Computed values

We ran LAK + Landauer transport on Ta-decorated Σ11 (113)[1-10] STGB of FCC Cu (taking the place of copper atoms, 1.18 solute atoms per square nanometre) (remark: the same calculation in r2SCAN missed its lab check on pure metals' clean boundaries; may not be converged) and found that its solute-induced increase in specific grain boundary resistance is 0.286 fΩ m², its specific resistance is 0.353 fΩ m², its mean electron reflectivity is 28.5 % and its G/A (Landauer) is 0.8089 ×10¹⁵ S/m².

When substitutional S on Ti sites at the (113) twin boundary in C54 TiSi2 (2.79 at./nm² of solute, a < b < c) is calculated with r2SCAN + Landauer transport (remark: this method missed its lab check on pure metals' clean boundaries; may not be converged), the solute-induced increase in specific grain boundary resistance is 1.17 fΩ m², the specific resistance is 2.84 fΩ m², the mean electron reflectivity is 63.0 % and the G/A (Landauer) is 0.2219 ×10¹⁵ S/m².

We ran LAK + Landauer transport on the Σ5 (310)[001] symmetric tilt GB in CsCl-type NiAl with W on Al sites (with 3.86 solute atoms per square nanometre) (remark: the same calculation in r2SCAN missed its lab check on pure metals' clean boundaries; the solute changed the boundary's structure; may not be converged) and found that its solute-induced increase in specific grain boundary resistance is 0.351 fΩ m², its specific resistance is 0.946 fΩ m², its mean electron reflectivity is 48.6 % and its G/A (Landauer) is 0.5133 ×10¹⁵ S/m².

We ran PBEsol + Landauer transport on interstitial H at the (112)[1-10] symmetric tilt grain boundary in C11b MoSi2 (with 2.44 solute atoms per square nanometre) (remark: the same calculation in r2SCAN missed its lab check on pure metals' clean boundaries; may not be converged; sensitive to the cell, as the crystal has few channels) and found that its solute-induced increase in specific grain boundary resistance is -4.1 fΩ m², its specific resistance is 9.64 fΩ m², its mean electron reflectivity is 58.2 % and its G/A (Landauer) is 0.06039 ×10¹⁵ S/m².

When interstitial oxygen impurity in an asymmetric Σ75 coincidence boundary of fcc iridium, (3 -4 0)/(2 -11 10), 52.2° (number 2 of 132 candidate sites, most stable first, ranked by a machine-learned force field, solute areal density 0.9 nm⁻²) is calculated with r2SCAN + Landauer transport (remark: this method missed its lab check on pure metals' clean boundaries), the solute-induced increase in specific grain boundary resistance is 0.010 fΩ m², the specific resistance is 0.597 fΩ m², the mean probability of electron backscattering into the (3 -4 0) grain for incidence from that grain is 55.1 %, the mean probability of electron backscattering into the (2 -11 10) grain for incidence from that grain is 54.4 % and the G/A (Landauer) is 0.9166 ×10¹⁵ S/m².

We ran r2SCAN + Landauer transport on interstitial C at the Σ27 35.4° asymmetric GB (1 -4 1)/(-11 -4 5) in fcc Rh (number 92 of 129 candidate sites, most stable first, ranked by a machine-learned force field, solute areal density 1.09 nm⁻²) (remark: this method missed its lab check on pure metals' clean boundaries) and found that its solute-induced increase in specific grain boundary resistance is 0.029 fΩ m², its specific resistance is 0.474 fΩ m², its mean probability of electron backscattering into the (1 -4 1) grain for incidence from that grain is 52.9 %, its mean probability of electron backscattering into the (-11 -4 5) grain for incidence from that grain is 52.6 % and its G/A (Landauer) is 1.112 ×10¹⁵ S/m².

When Si-decorated Σ11 (113)[1-10] STGB of FCC Al (taking the place of aluminum atoms, 7.56 solute atoms per square nanometre) is calculated with PBEsol + Landauer transport (remark: the same calculation in r2SCAN missed its lab check on pure metals' clean boundaries; may not be converged), the solute-induced increase in specific grain boundary resistance is 0.045 fΩ m², the specific resistance is 0.335 fΩ m², the mean electron reflectivity is 33.7 % and the G/A (Landauer) is 1.006 ×10¹⁵ S/m².

We ran r2SCAN + Landauer transport on interstitial O solute atom at the Σ27 asymmetric grain boundary of bcc W, (1 -4 1)/(-11 -4 5), 35.4° (number 1 of 88 candidate sites, most stable first, ranked by a machine-learned force field, solute areal density 0.78 nm⁻²) (remark: this method missed its lab check on pure metals' clean boundaries) and found that its solute-induced increase in specific grain boundary resistance is 0.083 fΩ m², its specific resistance is 1.54 fΩ m², its mean probability of electron backscattering into the (1 -4 1) grain for incidence from that grain is 57.3 %, its mean probability of electron backscattering into the (-11 -4 5) grain for incidence from that grain is 56.3 % and its G/A (Landauer) is 0.3699 ×10¹⁵ S/m².

We ran LAK + Landauer transport on C in the Σ11 (332) symmetric grain boundary with a [1-10] tilt axis in bcc Mo (interstitial dopant, areal concentration 4.3×10¹⁸ m⁻²) (remark: the same calculation in r2SCAN missed its lab check on pure metals' clean boundaries; may not be converged) and found that its solute-induced increase in specific grain boundary resistance is 0.148 fΩ m², its specific resistance is 1.11 fΩ m², its mean electron reflectivity is 56.1 % and its G/A (Landauer) is 0.5075 ×10¹⁵ S/m².

We ran r2SCAN + Landauer transport on the hcp Ru (11-21)[1-100] symmetrical tilt grain boundary containing Cu (taking the place of ruthenium atoms, 4.77 solute atoms per square nanometre) (remark: this method missed its lab check on pure metals' clean boundaries; may not be converged) and found that its solute-induced increase in specific grain boundary resistance is 0.179 fΩ m², its specific resistance is 0.575 fΩ m², its mean electron reflectivity is 47.5 % and its G/A (Landauer) is 0.8258 ×10¹⁵ S/m².

When Cl on the Si site at the (111) twin boundary in MnP-type NiSi (with 2.63 solute atoms per square nanometre) is calculated with LAK + Landauer transport (remark: the same calculation in r2SCAN missed its lab check on pure metals' clean boundaries; may not be converged), the solute-induced increase in specific grain boundary resistance is 0.66 fΩ m², the specific resistance is 2.29 fΩ m², the mean electron reflectivity is 58.2 % and the G/A (Landauer) is 0.2540 ×10¹⁵ S/m².

When the CsCl-type RuAl Σ3 (111)[1-10] symmetric tilt boundary with S replacing Al (with 3.24 solute atoms per square nanometre) is calculated with PBEsol + Landauer transport (remark: the same calculation in r2SCAN missed its lab check on pure metals' clean boundaries; the functionals differ widely on the added resistance; may not be converged), the solute-induced increase in specific grain boundary resistance is 0.1 fΩ m², the specific resistance is 1.60 fΩ m², the mean electron reflectivity is 68.9 % and the G/A (Landauer) is 0.4313 ×10¹⁵ S/m².

We ran LAK + Landauer transport on Si substituting for Al at the (211) twin boundary in θ-CuAl2 (with 2.71 solute atoms per square nanometre) (remark: the same calculation in r2SCAN missed its lab check on pure metals' clean boundaries; may include another fault beside the boundary; may not be converged) and found that its solute-induced increase in specific grain boundary resistance is 0.049 fΩ m², its specific resistance is 0.997 fΩ m², its mean electron reflectivity is 48.2 % and its G/A (Landauer) is 0.4833 ×10¹⁵ S/m².

When Al substituting for Sc at the Σ11 (113)[1-10] symmetric tilt grain boundary in L12 Al3Sc (with 1.81 solute atoms per square nanometre) is calculated with LAK + Landauer transport (remark: the same calculation in r2SCAN missed its lab check on pure metals' clean boundaries; may not be converged), the solute-induced increase in specific grain boundary resistance is -0.29 fΩ m², the specific resistance is 1.49 fΩ m², the mean electron reflectivity is 46.0 % and the G/A (Landauer) is 0.3088 ×10¹⁵ S/m².